{"formula": "monoclinic HfO2", "sg": "P21/c", "case": "C on O's site next to interstitial H", "xc": "HSE06", "remark": "C_O–H_i(+7) may not be converged", "total magnetic moment in charge state +7 [Bohr magnetons]": 0}
{"formula": "diamond cubic silicon", "case": "Se–vacancy pair (VSi–SeSi)", "xc": "HSE06", "remark": "another spin is within 0.1 eV", "total magnetic moment in charge state 0 [Bohr magnetons]": 2}